DFT results

[r2SCAN] Ti2Pd3 on CdSe(10-10): specific interface energy γ_i = 0.29 J m-2
[r2SCAN] MgIn on top of zinc oxide (000-1): specific interface energy γ_i = -3.68 J m-2
[r2SCAN] amorphous SiO2/largely crystalline HfO2 with a layer of Sm-Ti oxide containing 50% Sm and 50% Ti (remark: a learned potential made the glass): threshold voltage shift = -0.202 V, thickness gain = 2.616 Å, energy per cation relative to the crystalline oxide = -0.127 eV
[r2SCAN+rVV10] hexagonal nickel antimonide (0001)/rhombohedral yttrium oxyfluoride (0001) junction: minimum interfacial distance = 2.01 Å, interfacial dipole shift = 1.76 eV
[HSE06] type-B CoSi2(111)/Si(111) contact with Zr dopant on the interfacial Co site, at a coverage of 1.95 × 10¹⁴ atoms cm⁻² (remark: another sort of site lies lower; a lone dopant may differ; an idealized interface; the same calculation in r2SCAN failed its lab check): ΔΦ_Bn (doped − undoped) = 0.00 eV
[a dielectric-dependent hybrid with spin–orbit coupling] LaInxY1−xO3 (x = 0.75)/PbHfxTi1−xO3 (x = 0.75) interface, strained to PbHf0.75Ti0.25O3 (001): valence-band offset (LaIn0.75Y0.25O3 minus PbHf0.75Ti0.25O3) = -0.670 eV, calculated bandgap of LaIn0.75Y0.25O3 = 5.443 eV, calculated bandgap of PbHf0.75Ti0.25O3 = 3.374 eV
[r2SCAN+rVV10] orthorhombic tantalum(V) nitride (110)/orthorhombic Bi2GeO5(100) junction: W_sep = 1.78 J m-2, minimum interfacial distance = 2.03 Å, interfacial dipole shift = -0.37 eV
[r2SCAN+rVV10 with HSE06 band edges] marcasite-type osmium diantimonide (010)/orthorhombic scandium(III) sulfide (001) heterointerface: valence-band offset (OsSb2 minus Sc2S3) = 0.71 eV, conduction-band offset (OsSb2 minus Sc2S3) = -0.34 eV
[HSE06] substitutional Sn on the Ga site at the As-terminated Al(001)/GaAs(001) interface, at a coverage of 1.56 × 10¹⁴ atoms cm⁻² (remark: an idealized interface; the same calculation in r2SCAN failed its lab check on Si and Ge): energy at the Ga site in bulk GaAs relative to the main interface site = 0.84 eV, impurity energy on the Ga sublattice in the fourth atomic plane of GaAs, referenced to the principal interfacial site = 0.31 eV, energy at the Ga site in the second atomic layer of GaAs relative to the main interface site = 0.00 eV
[r2SCAN+rVV10 with HSE06 band edges] interface between cobalt(0001) and tantalum pentoxide (111): φ_Bn = 1.15 eV
[r2SCAN+rVV10] WC-type molybdenum phosphide (10-10)/cubic boron arsenide (110) junction: minimum interfacial distance = 1.92 Å, interfacial dipole shift = 0.34 eV
[r2SCAN] amorphous SiO2/largely crystalline HfO2 with an oxide layer of 10.9×10¹⁴ cations/cm², of which 50% are Gd and 50% are La (remark: a learned potential made the glass; this method failed its lab check): threshold voltage shift = -0.717 V, thickness gain = 4.219 Å, energy per cation relative to the crystalline oxide = -0.262 eV
[r2SCAN+rVV10 with HSE06 band edges] P63/mmc Mg(10-10) on Pnma Sr2Si(100) (remark: this method failed a lab check: a barrier's change between two metals on one substrate): φ_Bn = 0.13 eV, φ_Bp = 0.66 eV
[r2SCAN+rVV10] cubic LaCd(110)/cubic lanthanum aluminate (110) junction (remark: this method failed a lab check: work of separation): W_sep = 2.04 J m-2
[r2SCAN+rVV10] Fm-3m VH2(111) on P63/mmc V2AlC(0001): W_sep = 4.68 J m-2, minimum interfacial distance = 1.74 Å, CPD = -0.32 eV
[r2SCAN] interface between crystalline Pt3Al and a-HfO2, with 2 O/nm² at the interface (remark: a learned potential made the glass; this method failed its lab check): EWF = 5.241 eV
[r2SCAN+rVV10] P21/m PbTi3O7(100) on Fm-3m LiI(110): W_sep = 0.39 J m-2, minimum interfacial distance = 1.86 Å, interfacial dipole shift = -0.87 eV
[r2SCAN+rVV10 with HSE06 band edges] P4/nmm CuMnAs(001) on F-43m CdS(100) (remark: this method failed a lab check: a barrier's change between two metals on one substrate): φ_Bn = 0.87 eV, φ_Bp = 1.24 eV
[r2SCAN] boron substituted for germanium or silicon at the interface of Si0.5Ge0.5 grown on Si(111), at a coverage of 1.95 × 10¹⁴ atoms cm⁻² (remark: the alloy is an ordered stand-in): segregation energy relative to bulk silicon = -0.25 eV, energy to transfer the dopant from the Si0.5Ge0.5 interior to the interface = 0.05 eV, dopant energy difference (Si0.5Ge0.5 interior minus Si interior) = -0.30 eV
[r2SCAN+rVV10] rhombohedral alumina(0001)/trigonal calcium magnesium nitride (0001) junction: W_sep = 2.19 J m-2, minimum interfacial distance = 1.84 Å, interfacial dipole shift = -1.29 eV
[HSE06 with spin–orbit coupling] In0.625Ga0.375Sb/In0.8125Al0.1875Sb on InSb(001) (remark: a layer has next to no gap): conduction-band offset (In0.8125Al0.1875Sb minus In0.625Ga0.375Sb) = 0.295 eV, valence-band offset (In0.625Ga0.375Sb minus In0.8125Al0.1875Sb) = 0.148 eV, calculated bandgap of In0.625Ga0.375Sb = -0.135 eV, calculated bandgap of In0.8125Al0.1875Sb = 0.309 eV
[r2SCAN] ZrCu5 on top of gallium nitride (0001): specific interface energy γ_i = 0.35 J m-2
[r2SCAN with hybrid band edges] amorphous Al0.8Si0.2O0.36N0.83 on 4H-SiC (remark: a learned potential made the glass; this method failed a lab check: barrier for electrons): conduction-band offset (Al0.8Si0.2O0.36N0.83 minus 4H-SiC) = 0.695 eV
[r2SCAN+rVV10 with HSE06 band edges] P42/mnm TaO2(110) on R-3m KSmS2(0001) (remark: this method failed a lab check: a barrier's change between two metals on one substrate; 4f levels left out): φ_Bn = 2.82 eV, φ_Bp = 0.28 eV
[r2SCAN+rVV10] trigonal Ni2In3(01-11)/cubic titanium carbide (100) junction: W_sep = 2.47 J m-2, minimum interfacial distance = 1.93 Å, CPD = -0.34 eV
[r2SCAN+rVV10] Ru(0001) on Ga-ended Ti2GaC(0001) (211 MAX structure): interfacial separation = 2.05 Å
[r2SCAN+rVV10] fcc platinum(110)/cubic zinc sulfide (110) junction (remark: this method failed a lab check: work of separation): W_sep = 1.92 J m-2
[r2SCAN with hybrid band edges] a-La0.9Y0.1O1.5/silicon interface (remark: a learned potential made the glass; this method failed its lab check): conduction-band offset (La0.9Y0.1O1.5 minus Si) = 1.747 eV, valence-band offset (Si minus La0.9Y0.1O1.5) = 2.261 eV
[dielectric-dependent PBE0] a-Hf0.6Si0.4O2/4H-SiC interface (remark: a learned potential made the glass): calculated gate dielectric bandgap = 7.374 eV
[r2SCAN+rVV10 with HSE06 band edges] I4/mmm NbPd3(112) on R-3 MgPSe3(0001) (remark: this method failed a lab check: a barrier's change between two metals on one substrate): φ_Bn = 1.47 eV, φ_Bp = 1.53 eV
[r2SCAN] interface between Al3Au and a-HfO2 (remark: a learned potential made the glass): metal work function after separation from the dielectric = 4.123 eV, work of separation with slabs frozen at the interface geometry = 2.063 J m-2
[r2SCAN+rVV10 with HSE06 band edges] chalcopyrite magnesium germanium phosphide (100)/monoclinic AlGa3N4(010) [wurtzite (11-20)] heterointerface: valence-band offset (MgGeP2 minus AlGa3N4) = 2.26 eV, conduction-band offset (MgGeP2 minus AlGa3N4) = 0.62 eV